Relaxed structures from a DFT study of Y on Hf's site next to Y on Hf's site in HfO2 (P21/c)

They can include metastable forms, forms that only their symmetry keeps from distorting, and reference structures, such as a clean host or a free molecule. Many lattices were held, and may come from another functional. Learned potentials proposed many of the starting structures, and made any amorphous part.

A supercell with the defect (46 Hf, 96 O and 2 Y atoms, charge -1, net moment 1 μB), relaxed in HSE06:
144
Lattice="-4.2489 10.3633 -5.2169 4.2489 10.3633 5.2169 11.0918 -5.1816 -5.2374" pbc="T T T"
Y 7.657 5.307 -8.908
O 6.073 6.57 -7.861
O 6.554 3.768 -7.689
O 6.664 9.039 -7.722
O 8.487 11.236 -7.056
O 8.452 0.87 -7.043
O 3.329 6.02 -7.015
O 8.498 6.074 -6.942
Hf 5.087 10.134 -6.764
Hf 5.063 4.97 -6.738
Hf 7.282 2.366 -6.306
Hf 7.288 7.547 -6.301
Hf 2.195 7.555 -6.309
O 9.005 -1.719 -6.051
O 9.012 3.457 -6.059
O 3.904 3.448 -6.016
O -1.182 8.595 -6.043
O 3.919 8.627 -6.041
O 9.007 8.66 -6.016
O 10.845 1.286 -5.362
O 5.731 11.611 -5.353
O 10.833 11.58 -5.352
O 10.757 -3.928 -5.34
O 5.727 1.254 -5.335
O 0.638 6.427 -5.337
O 5.725 6.424 -5.303
O 10.857 6.443 -5.34
O 0.627 11.631 -5.321
O 6.212 3.925 -5.101
O 1.118 9.109 -5.115
O 6.208 9.107 -5.112
O 8.04 1.727 -4.42
O 2.932 6.922 -4.417
O 8.02 6.933 -4.386
O 2.931 12.092 -4.419
O 8.023 12.074 -4.439
O -2.051 12.155 -4.306
Hf 9.76 -2.397 -4.152
Hf 9.761 2.812 -4.168
Hf 9.756 7.986 -4.15
Hf 9.727 13.147 -4.164
Hf 4.657 13.162 -4.152
Hf 4.645 2.809 -4.132
Hf -0.452 7.991 -4.141
Hf 4.652 7.988 -4.142
Hf -0.286 13.254 -4.13
Hf 6.876 0.21 -3.701
Hf 11.968 0.219 -3.716
Hf 1.749 5.404 -3.705
Hf 6.871 5.399 -3.699
Hf 11.983 5.395 -3.712
Hf 1.767 10.568 -3.683
Hf 6.864 10.569 -3.703
Hf 11.967 10.576 -3.722
Hf 6.868 15.755 -3.71
O 8.591 -0.866 -3.428
O 3.475 4.322 -3.418
O 8.594 4.326 -3.443
O -1.502 9.531 -3.422
O 3.498 9.508 -3.425
O 8.587 9.501 -3.426
O 3.513 14.692 -3.43
O 8.585 14.687 -3.435
O 10.416 1.333 -2.752
O 5.313 1.334 -2.723
O 0.184 6.546 -2.724
O 5.32 6.539 -2.724
O 10.408 6.508 -2.74
O 0.242 11.731 -2.703
O 5.309 11.696 -2.742
O 10.396 11.666 -2.746
O 5.303 16.879 -2.734
O 0.602 3.944 -2.595
O 5.807 -1.345 -2.516
O 5.79 3.849 -2.507
O 10.887 3.839 -2.526
O 0.742 9.039 -2.484
O 5.794 9.033 -2.5
O 10.887 9.016 -2.522
O 0.704 14.244 -2.496
O 5.798 14.197 -2.515
O 2.508 0.754 -1.78
O 7.613 0.855 -1.812
O 7.601 6.027 -1.792
O 12.71 6.045 -1.83
O 2.502 6.059 -1.823
O 2.524 11.234 -1.803
O 7.608 11.225 -1.81
O 2.514 16.401 -1.797
Hf 4.223 -0.231 -1.536
Hf -0.927 4.982 -1.535
Hf 4.245 5 -1.539
Hf 9.333 4.964 -1.546
Hf 4.229 10.15 -1.527
Hf 9.332 10.148 -1.546
Hf -0.896 10.161 -1.528
Hf -0.904 15.314 -1.519
Hf 4.239 15.324 -1.536
Hf 6.457 2.373 -1.102
Hf 11.542 2.373 -1.114
Y 1.327 2.454 -1.147
Hf 1.331 7.561 -1.092
Hf 6.45 7.567 -1.091
Hf 11.552 7.555 -1.106
Hf 1.337 12.732 -1.074
Hf 6.439 12.735 -1.089
Hf 1.315 17.917 -1.084
O 8.186 3.43 -0.84
O 3.203 3.515 -0.756
O 13.216 3.476 -0.823
O 3.059 8.641 -0.802
O 8.175 8.627 -0.831
O 3.054 13.821 -0.818
O 9.979 6.431 -0.134
O 4.887 6.451 -0.109
O 4.886 11.62 -0.141
O 0.173 19.361 0.032
O 10.464 3.924 0.093
O 0.173 3.989 0.138
O 5.49 3.964 0.12
O 0.234 9.112 0.108
O 5.364 9.107 0.107
O 10.473 9.114 0.088
O 0.238 14.275 0.102
O 5.365 14.285 0.082
O 2.083 6.875 0.792
O 7.195 6.933 0.803
O 12.258 6.923 0.799
O 2.069 12.076 0.794
O 7.167 12.097 0.826
O 2.048 17.285 0.817
Hf 3.788 7.988 1.082
Hf 8.926 7.992 1.067
Hf 3.784 13.175 1.067
Hf 6.055 5.436 1.532
Hf 6.013 10.563 1.534
O 2.589 4.233 1.808
O 2.592 9.471 1.807
O 7.761 9.496 1.772
O 2.561 14.661 1.794
O 4.402 11.66 2.416
O 4.443 6.511 2.495
O 4.923 9.016 2.699
Hf 3.353 10.155 3.693
